Calculated properties

| Compound | Symmetry | Case | Functional | Remark | Result |
|---|---|---|---|---|---|
| reaction IrCl(CO)3* → IrCl(CO)2* + CO* on Si-terminated IrSi(011) (axes b < a < c) precovered with 3.8 N(CH3)2 per nm² | - | cell cross-section 1.57 nm^2 | harmonic transition-state theory on r2SCAN+rVV10//rev-vdW-DF2 | the same calculation in rev-vdW-DF2 missed its lab check on clean surfaces' barriers; the saddle has no imaginary mode on a rigid slab; any barrier to entering the layer is left out; may be too fast, as any rise to the separated fragments isn't counted | log10(reaction probability per collision from the gas) at 300 °C, site blocking by the layer ignored 0.0 |
| Te on S's site beside a vacancy of S across the layer in free-standing monolayer 2H-WS<sub>2</sub> | - | - | hybrid DFT (HSE06) | not checked against measurements | binding energy of the complex (isolated defects minus complex) for neutral defects -0.12 eV |
| clean RuAl(110) | - | surface Ru atom (bonded to 6 Al and 4 Ru, and to 2 C of the adsorbate; 0.2 Å above the adsorbate-free surface's top heavy atom) beside intact adsorbed CoCp2, 1.00 nm⁻² coverage | r2SCAN on r2SCAN+rVV10 geometries | partly dissociated, with a bond stretched by over 18%; may be in another magnetic state; at best metastable, as a reacted form is lower | ground-state partial charge on Ru from Bader analysis -1.39 e; Bader charge on Ru in the core-hole state, including the charge of the hole -1.31 e |
| tungsten silicide (WSi<sub>2</sub>) | I4/mmm, No. 139 | Hf-for-W substitution | DFT (r2SCAN) | - | Bader charge on Hf 1.19 e; Hf magnetic moment 0 Bohr magnetons; relaxation volume 6.2 Å3; shortest hafnium-silicon distance 2.62 Å; shortest hafnium-tungsten distance 3.23 Å |
| CuAl2 | I4/mcm | randomly placed Mo atoms on Al sites, 11.9 per 100 lattice sites, or 18% of the Al sites | DFT (PBEsol) | a cell changed shape, which a film might not allow | minimum interatomic distance r<sub>min</sub> for Mo-Mo pairs 2.27 Å; shortest Mo–Cu distance 2.53 Å; shortest Mo–Al distance 2.50 Å; minimum interatomic distance r<sub>min</sub> for Cu-Cu pairs 2.32 Å; shortest Cu–Al distance 2.36 Å; minimum interatomic distance r<sub>min</sub> for Al-Al pairs 2.56 Å |
| layered hexagonal (held flat) AlN with Mg on 16.7% of the cation sites and Zr on 16.7% of the cation sites | - | clamped to the wurtzite phase's (0001) plane at -3% biaxial strain, one quasi-random Al32Mg8Zr8N48 cell | DFT (PBEsol) | not checked against measurements | ΔE relative to the wurtzite film 435.6 meV per formula unit |
| amorphous Ga-Zn mixed oxide with a molar Ga-to-Zn ratio of 1:1 | - | O atom (bonded to 2 Ga and 1 Zn; 3.10 Å from the defect) at an O vacancy holding one H (charge +1; as H on metal; the missing O was bonded to 1 Ga and 2 Zn; nearest metals Ga at 1.7 Å, Zn at 2.0 Å, Zn at 2.2 Å, Zn at 2.9 Å and Zn at 3.8 Å) | DFT (r2SCAN) | such values missed their lab check; a learned potential made the glass | ¹⁷O C_Q 4.81 MHz; η<sub>Q</sub> 0.35 |
| the reaction SiBrI3* → SiBrI2* + I* on Mo/Si-terminated tetragonal MoSi2(110) | - | - | harmonic transition-state theory on optB88-vdW//rev-vdW-DF2 | the same calculation in rev-vdW-DF2 missed its lab check on barriers; the barrier may be too low, as DFT didn't follow the whole path | log10 of the forward rate constant in s⁻¹ at 200 °C 9.3; log10 of the forward rate constant in s⁻¹ at 300 °C 9.8; log10 of the forward rate constant in s⁻¹ at 400 °C 10.2; log10 of the reverse reaction rate per site in s⁻¹ at unit coverages and 300 °C 2.7; log10 of the probability of reaction per surface impingement from the gas at 300 °C 0.0 |
| N<sub>2</sub>H<sub>4</sub>* → 2 NH<sub>2</sub>* on Br-precovered Mo(321) (6.3 Br/nm²) | - | cell cross-section 1.11 nm^2 | rev-vdW-DF2 | this method missed its lab check on clean surfaces' barriers; any barrier to entering the layer is left out | E<sub>a</sub>,app (from the gas-phase reactant) -1.00 eV |
| gaseous MoCl5(NiPr2) | - | name: pentachloro(diisopropylamido)molybdenum | binary-encounter-Bethe (BEB) theory on Hartree-Fock orbitals with an ωB97M-V threshold | not checked against measurements; its ionization threshold is unsure; spin-contaminated | total EI cross section (70 eV) 35.3 Å²; total EI cross section (100 eV) 34.5 Å²; total EI cross section (200 eV) 27.4 Å²; total EI cross section (500 eV) 16.0 Å²; total EI cross section (1000 eV) 9.71 Å² |
| amorphous In-Ga-Zn oxide (In:Ga:Zn = 5:1:3) | - | O atom (bonded to 3 In and 1 Zn; 3.85 Å from the defect) at interstitial H (charge +1; as a hydroxyl; nearest metals Zn at 2.4 Å, Zn at 2.5 Å, Zn at 2.5 Å, In at 2.6 Å and In at 2.7 Å) | DFT (r2SCAN) | not checked against measurements; a learned potential made the glass; the structure isn't a minimum in HSE06; includes a lasting rearrangement of the glass; without the cell's charged background, about 0.2 eV higher per unit of positive charge; with the core hole its sign may differ | initial-state ΔBE(O 1s) vs. the O mean in the defect-free film 0.29 eV; O 1s binding energy shift in the initial-state approximation, relative to the same atom without the defect -0.01 eV |
| SiH<sub>3</sub> adsorbed on the Si-terminated (10-12) face of NbSi<sub>2</sub> after preadsorption of 7.8 CH<sub>3</sub> species per nm² | - | cell cross-section 1.53 nm^2 | RPBE//rev-vdW-DF2 | the same calculation in rev-vdW-DF2 missed its lab check on clean surfaces; the surface itself rearranges; the layer rearranges into a higher form than its reference, and a lower one may exist; may include a further rebuilding of the surface | formation energy referenced to gas-phase SiH<sub>4</sub> and H<sub>2</sub> 0.35 eV; shift in adsorption energy vs. the clean surface (positive if weaker) 0.75 eV |
| monoclinic hafnium(IV) oxide | - | complex formed by a La-for-Hf substitution and a C-for-O substitution, on O bonded to 4 Hf at 2.20 Å on average, magnetization 0 μB per cell at charge -1 and 1 μB per cell at charge -2, not the lowest-energy form at charge -1 | HISS | a lower electronic state was found; such barriers missed their lab check, and real ones can be far lower | E<sub>b</sub>,n (classical, CC diagram, q = -1 before capture) 1.66 eV; electron capture barrier from Marcus theory (initial charge state -1) 1.58 eV |
| otherwise clean germanium (001)-(2×1) surface | - | reaction Br* + H* → HBr(g) (recombinative desorption) at facing atoms of two dimer rows (Ge-Br and Sn-H), periodic surface cell, 2.56 nm² | RPBE//r2SCAN+rVV10 | not checked against measurements | overall reaction energy, products separated 0.78 eV; E<sub>rxn</sub>, adsorbed final state, no desorption 0.77 eV; E<sub>des</sub> of the gaseous product 0.01 eV |
| Si(100)-(2×1):Br with one Br on each dimer atom | - | etch step (*Si)2SiBr2 + Br2(g) → (*Si)SiBr3 + *SiBr (Br2 breaking the Si-Si back bond; once the site has reacted with 1 Br2), 1.18 nm^2 surface supercell | r2SCAN+rVV10 | includes the strain of a crowded layer; one ligand starts as a bridge to another atom; other bonds change too; the saddle covers only a later part of the step | zero-point correction to the activation barrier from the adsorbed state -0.02 eV; zero-point correction to the apparent activation barrier, measured from the separated reactants 0.00 eV |
| wurtzite aluminium nitride | P6<sub>3</sub>mc, No. 186 | complex formed by a vacant Al site and an Y-for-Al substitution, charge 0, spin 3/2, about Cs symmetry, nucleus: Y with 5 N at 2.15 to 2.61 Å, part of the defect, 4.28 Å from the atom with the most spin | hybrid DFT (HSE06) | the isotropic part lacks core polarization | smallest-magnitude principal value of the ⁸⁹Y hyperfine tensor 0.78 MHz; yttrium-89 principal hyperfine coupling of intermediate magnitude 2.51 MHz; largest-magnitude principal value of the ⁸⁹Y hyperfine tensor 2.53 MHz |
| bulk SnF4 | I4/mmm | etch reaction SnF4(s) + 2 HCOOH(g) → SnF2(HCOO)2(g) + 2 HF(g) | ωB97M-V//r2SCAN+rVV10 | only r2SCAN+rVV10 has a lab check's verdict | energy of the overall reaction per atom removed 1.47 eV |
| Si-H oxidation in Si(SiH<sub>3</sub>)<sub>2</sub>(OH)-H by H<sub>2</sub>O<sub>2</sub> with HF in water (Si cluster model) | - | 3 further explicit H2O molecules, [etchant] 1 M, preassociated, alternative path, multistep oxidation pathway | ωB97M-V/C-PCM//B3LYP-D4 | this method missed its lab check | ΔG‡ at 25 °C (maximum rise in G from the reactants or any prior minimum) 120.8 kJ/mol |
| Langmuir–Hinshelwood step ZrCpCl3* + AlI<sub>3</sub>* → ZrCpCl2* + AlClI<sub>3</sub>* on D0_23-type ZrAl<sub>3</sub>(110) with Al termination | - | - | harmonic transition-state theory on r2SCAN+rVV10//rev-vdW-DF2 | the same calculation in rev-vdW-DF2 missed its lab check on barriers; the saddle has no imaginary mode on a rigid slab; the saddle is mainly another motion than the bond's breaking; further bonds break past the saddle | log10 k<sub>fwd</sub> (s⁻¹ per site, unit coverages) at 200 °C 7.2; log10 k<sub>fwd</sub> (s⁻¹ per site, unit coverages) at 300 °C 8.3; log10 k<sub>fwd</sub> (s⁻¹ per site, unit coverages) at 400 °C 8.9; log10 of the reverse reaction rate per site in s⁻¹ at unit coverages and 300 °C 13.1 |
| boron nitride (BN) | F-43m, No. 216 | complex formed by an O-for-N substitution and an O-for-N substitution, charge 0, Cs symmetry, atom: the defect's O with the shorter distance to its nearest B, with 3 B as neighbours | DFT (r2SCAN) | - | largest principal self-force constant with all other atoms frozen 42.5 eV/Å²; self-force constant along the middle principal axis with the rest of the lattice frozen 36.7 eV/Å²; on-site force constant along the softest direction (all other atoms fixed) 13.0 eV/Å² |
| reactant complex of the gas-phase protolysis ScCp2Cl + N2H4 → Sc(NH2NH)CpCl + CpH | - | singlet state | PW6B95-D3(BJ)//ωB97X-D3(BJ) | not checked against measurements | H(298 K) − ΣH(free reactants, 298 K) -104.2 kJ/mol |
| O dangling bond (backed by one Si) with added H near the interface of amorphous SiO2 on monolayer MoS2 | - | 1.1 angstroms inside the SiO<sub>2</sub> (amorphous) from interface 1 | r2SCAN+rVV10 | one site in one model; shallow levels aren't counted; a lower structure may be missing | stable charge state across the band gap of monolayer MoS<sub>2</sub> 0.00 e |
| gaseous GeH3 | - | name: germyl radical | G0W0@ωB97X-D3(BJ)//ωB97X-D3(BJ) | not checked against measurements | electron binding energy of occupied level 1, numbered downward from the highest with degenerate levels taken together 8.8 eV; electron binding energy of occupied level 2, numbered downward from the highest with degenerate levels taken together 12.4 eV; electron binding energy of occupied level 3, numbered downward from the highest with degenerate levels taken together 12.8 eV; electron binding energy of occupied level 4, numbered downward from the highest with degenerate levels taken together 18.0 eV; electron binding energy of occupied level 5, numbered downward from the highest with degenerate levels taken together 18.7 eV |
| bare Rh(111) | - | ordered monolayer of the carboxylic acid C9H18O2 (R-COOH → RCOO* + ½ H2, R = octyl) | optB88-vdW on rev-vdW-DF2 geometries | not checked against measurements; a small difference, which magnifies errors | grafting energy per additional molecule between grafting densities of 4.02 and 4.60 nm⁻² (negative = favourable) -1.8 eV; grafting energy per additional molecule between grafting densities of 4.60 and 5.36 nm⁻² (negative = favourable) -1.7 eV |
| gaseous ReO2H | - | name: hydridodioxorhenium | binary-encounter-Bethe (BEB) theory on G0W0 levels//ωB97X-D3(BJ) | not checked against measurements; a ground state's spin is unsure | total EI cross section (100 eV) 8.24 Å²; total EI cross section (200 eV) 6.94 Å²; total EI cross section (500 eV) 4.29 Å²; total EI cross section (1000 eV) 2.65 Å² |
| Ti–O bond scission in Ti(OH)<sub>3</sub>-OTi(OH)<sub>3</sub>, a molecular model of TiO<sub>2</sub>, via acidic hydrolysis with H<sub>3</sub>O⁺ in water | - | 3 extra explicit H2O, [etchant] = 1 M, hydrolysis pathway | PBE0-D3(BJ)/SMD//B3LYP-D4 | this method missed its lab check; the metal has fewer neighbors than in many solids, so may react far more easily than its film; the metal may hold too few waters; ωB97M-V's barriers on metals are below measured ones; forms with a further bridge, which can be much lower, were left out | ΔG‡ at 25 °C (maximum rise in G from the reactants or any prior minimum) 52.7 kJ/mol; log10 of the Eyring rate constant per bond (s⁻¹) at 25 °C and 1 M etchant 3.6 |
| CuCl(110) | - | reaction Cu(N2H4)* + N2H4(g) → Cu(N2H4)2* at a top Cu atom (originally bonded to 3 Cl), 1.60 nm² cell | r2SCAN+rVV10 | not checked against measurements; the whole slab distorted, so it may not be the real surface | energy of reaction for ligand uptake -1.30 eV |
| 2H-WS<sub>2</sub> (P63/mmc) with a substitutional Se_S density of 7.7×10²⁰ cm⁻³ (2.08% of the S sublattice) | - | neutral dopants periodically arranged in the layered bulk, cell fixed to the undoped r2SCAN+rVV10 one, spin-orbit interaction omitted | r2SCAN on r2SCAN+rVV10 geometries | not checked against measurements | number of delocalized host-band carriers per dopant atom 0.00 |
| the gas-phase oxidative addition Ir(C2H4)Cp + Cl2 → Ir(C2H4)CpCl2 | - | - | PW6B95-D3(BJ) on a saddle from the learned potential OrbMol-v2 | not checked against measurements; DFT didn't confirm this saddle | electronic energy of the singlet transition state relative to the separated reactants -136.7 kJ/mol |
| BaF<sub>2</sub> surface with (111) orientation | - | reaction Ba* + 2 F* + 2 HI(g) → Ba vacancy + BaI2(g) + 2 HF(g) at a top Ba atom (originally bonded to 7 F), 1.48 nm^2 surface supercell | r2SCAN+rVV10 | this method missed its lab check on which materials etch | energy of the overall reaction per atom removed 5.28 eV |
| 4H-SiC | P63mc | F on C's site next to Sc on Si's site, 4H polytype, charge +1, Cs symmetry | HSE06 at r2SCAN's lattice | - | average distance between the defect F atom and 2 neighboring Si atoms 1.883 Å |
| magnesium monoxide (MgO) | Fm-3m, No. 225 | complex formed by a Sc-for-Mg substitution and a Li-for-Mg substitution, charge +1, spin 1/2, about Cs symmetry, nucleus: O with 1 Sc at 2.06 Å, 4 Mg at 2.09 to 2.14 Å and 1 Li at 2.22 Å, 3.01 Å from the atom with the most spin, mean of 2 alike | hybrid DFT (HSE06) | HSE06, which gave the structure, may spread the hole too far | ¹⁷O HFC principal value A<sub>ii</sub> (lowest in magnitude) 2.31 MHz; ¹⁷O principal hyperfine coupling constant (middle by magnitude) 2.34 MHz; principal component of A(¹⁷O) with the largest absolute value -8.14 MHz; core contribution to the ¹⁷O Fermi contact term 2.78 MHz |